Simulation summary

crystal & symmetry & theory & magnetisation [T] & lead of parallel spins over the best other order [meV per magnetic atom] \\
\hline
GdCuO3 & R-3c, #167 & r2SCAN+U & 0.00 & -114 \\